{"compound": "Ni7Cu4Sn3Sb5", "space_group": "Amm2", "method": "r²SCAN", "theoretical electronic band gap [eV]": 0.00}